Simulation summary

HSE06 on r²SCAN+rVV10 geometries run on polar orthorhombic (Pca21) HfO2 with Sc on 6.25% of the cation sites and compensating vacancies on 1.56% of the O sites, (111) film at +3% biaxial strain, one quasi-random Hf30Sc2O63 cell, uniform polarization reversal with the polar and spacer layers swapping roles (remark: not checked against measurements; may be too low, as this method's own top may lie elsewhere) finished: switching barrier Eb = 20.8 meV per formula unit
LDA run on polar Pca2₁ ZrO2 with cation-site Y and anion-site Cl fractions of 6.25% and 3.12% respectively, zero pressure, single Zr30Y2O62Cl2 SQS realization, uniform (no nucleation or domain walls) switching through the tetragonal phase (remark: not checked against measurements) finished: switching barrier Eb = 57.8 meV per formula unit, ΔE(reversed − initial), same dopant site occupancy = 4.8 meV per formula unit, spontaneous polarisation along c, taken as half the switched charge = 54.4 μC/cm2
HSE06 on r²SCAN+rVV10 geometries run on wurtzite AlN co-doped with Ca (16.7% of cation sites) and Zr (16.7% of cation sites), film orientation (0001), +3% biaxial strain, single quasi-random Al32Ca8Zr8N48 supercell, lowest unconstrained path located for switching 48 formula units (remark: not checked against measurements) finished: switching barrier Eb = 33.8 meV per formula unit
r²SCAN+rVV10 run on wurtzite GaN co-doped with Sr (25% of cation sites) and Si (25% of cation sites), no applied stress, one quasirandom Ga24Sr12Si12N48 supercell, lowest-energy route found for polarity inversion of 48 f.u., path unconstrained (remark: not checked against measurements; the saddle is unconfirmed) finished: switching barrier Eb = 24.4 meV per formula unit
LDA run on polar orthorhombic (Pca21) ZrO2 with Sc on 9.38% of the cation sites and V on 9.38% of the cation sites, zero stress, single Zr26Sc3V3O64 SQS, homogeneous polarization switching via Pbcm, O ions crossing the cation planes (remark: not checked against measurements) finished: switching barrier Eb = 91.2 meV per formula unit, ΔE(reversed − initial), same dopant site occupancy = 3.3 meV per formula unit, spontaneous polarisation along c, taken as half the switched charge = 76.2 μC/cm2
LDA run on polar Pca2₁ ZrO2 with anion-site N at 3.12% and charge-compensating O vacancies at 1.56% of the O sites, (111) film at 0% biaxial strain (Zr32O61N2 cell), homogeneous polar-to-reversed-polar path via tetragonal symmetry (remark: not checked against measurements) finished: switching barrier Eb = 28.6 meV per formula unit, ΔE(reversed − initial), same dopant site occupancy = 12.0 meV per formula unit, spontaneous polarisation along c, taken as half the switched charge = 51.3 μC/cm2
r²SCAN+rVV10 run on wurtzite GaN co-doped with Li (4.17% of cation sites) and Hf (8.33% of cation sites), zero stress, single Ga42Hf4Li2N48 SQS, homogeneous polarization switching via the nonpolar h-BN-like phase (remark: not checked against measurements) finished: switching barrier Eb = 367.4 meV per formula unit, ΔE(reversed − initial), same dopant site occupancy = -0.2 meV per formula unit, spontaneous polarisation along c, taken as half the switched charge = 129.6 μC/cm2
r2SCAN run on polar orthorhombic (Pca21) HfO2 with Mg on 6.25% of the cation sites and Nb on 12.5% of the cation sites, no applied stress, one quasirandom Hf26Nb4Mg2O64 supercell, lowest-energy route found for polarity inversion of 32 f.u., path unconstrained (remark: not checked against measurements) finished: switching barrier Eb = 52.6 meV per formula unit
PBEsol run on polar orthorhombic (Pca21) ZrO2 with Mg on 6.25% of the cation sites and compensating vacancies on 3.12% of the O sites, (001) film at 0% biaxial strain, one quasi-random Zr30Mg2O62 cell, uniform polarization reversal with oxygen crossing the cation planes, through Pbcm (remark: not checked against measurements; the polar phase is strongly distorted; includes an atom's hop to another site) finished: switching barrier Eb = 133.7 meV per formula unit, ΔE(reversed − initial), same dopant site occupancy = 19.3 meV per formula unit, spontaneous polarisation along c, taken as half the switched charge = 71.7 μC/cm2
HSE06 on r²SCAN+rVV10 geometries run on Ca-substituted wurtzite ZnO (8.33% cation-site substitution), ε = +1% (biaxial), (0001) film, Zn44Ca4O48 SQS supercell, collective wurtzite-to-wurtzite inversion via the layered-hexagonal geometry (remark: not checked against measurements) finished: switching barrier Eb = 206.4 meV per formula unit
HSE06 on r²SCAN+rVV10 geometries run on polar orthorhombic (Pca21) Hf0.5Zr0.5O2 with Ca on 6.25% of the cation sites and compensating vacancies on 3.12% of the O sites, biaxially strained (0%) (001) film, single Hf15Zr15Ca2O62 SQS, coherent polarization reversal, O-crossing path through Pbcm (cation planes traversed) (remark: not checked against measurements) finished: switching barrier Eb = 168.3 meV per formula unit
r2SCAN run on polar orthorhombic (Pca21) Hf0.5Zr0.5O2 with Sr on 3.12% of the cation sites and compensating vacancies on 1.56% of the O sites, (001) film with εxx = εyy = -1% in the film plane, one Zr16Hf15SrO63 SQS supercell, homogeneous reversal, former spacer layers carrying the polarization afterwards and former polar layers acting as spacers (remark: not checked against measurements) finished: switching barrier Eb = 61.2 meV per formula unit, ΔE(reversed − initial), same dopant site occupancy = 22.6 meV per formula unit, spontaneous polarisation along c, taken as half the switched charge = 50.5 μC/cm2
HSE06 on r²SCAN+rVV10 geometries run on polar orthorhombic (Pca21) HfO2 with N on 3.12% of the anion sites and compensating vacancies on 1.56% of the O sites, (001) film at 0% biaxial strain, Hf32O61N2 cell, uniform polarization reversal with oxygen crossing the cation planes, through Pbcm (remark: not checked against measurements) finished: switching barrier Eb = 209.5 meV per formula unit
r²SCAN+rVV10 run on wurtzite AlN co-doped with Zn (25% of cation sites) and Sn (25% of cation sites), zero stress, single Al24Zn12Sn12N48 SQS, homogeneous polarization switching via the nonpolar h-BN-like phase (remark: not checked against measurements) finished: switching barrier Eb = 293.7 meV per formula unit, ΔE(reversed − initial), same dopant site occupancy = -3.6 meV per formula unit, spontaneous polarisation along c, taken as half the switched charge = 126.9 μC/cm2
r²SCAN+rVV10 run on polar Pca2₁ ZrO2 with anion-site C at 1.56% and charge-compensating O vacancies at 1.56% of the O sites, no applied stress, Zr32CO62 supercell, polarity inversion in 32 f.u. via the lowest-energy unconstrained route found (remark: not checked against measurements; its saddle is one of uniform reversal) finished: switching barrier Eb = 15.5 meV per formula unit
HSE06 on r²SCAN+rVV10 geometries run on AlN (wurtzite), Si content 6.25% of cation sites, compensating cation vacancies 2.08% of cation sites, ε = -2% (biaxial), (0001) film, Al44Si3N48 SQS supercell, collective wurtzite-to-wurtzite inversion via the layered-hexagonal geometry (remark: not checked against measurements) finished: switching barrier Eb = 553.1 meV per formula unit
r²SCAN+rVV10 run on polar orthorhombic (Pca21) HfO2 with Sn on 6.25% of the cation sites, (111) film at +2% biaxial strain, one quasi-random Hf30Sn2O64 cell, lowest unconstrained path found for polarization reversal in 32 formula units (remark: not checked against measurements) finished: switching barrier Eb = 41.1 meV per formula unit
LDA run on orthorhombic Pca2_1 Hf0.5Zr0.5O2 doped with Si on 6.25% of the cation sites, with uncompensated vacancies on 1.56% of the O sites, zero pressure, single Hf15Zr15Si2O63 SQS realization, uniform (no nucleation or domain walls) switching through the tetragonal phase (remark: not checked against measurements; the tetragonal structure is distorted) finished: switching barrier Eb = 47.1 meV per formula unit, ΔE(reversed − initial), same dopant site occupancy = 35.1 meV per formula unit, spontaneous polarisation along c, taken as half the switched charge = 47.2 μC/cm2